When TiPdNiGa (space group F-43m) is calculated with LDA (VWN), the density of states within about 0.2 eV of the Fermi level is 0.843 states/eV per atom and the mean Fermi velocity is 2.810 10⁵ m/s.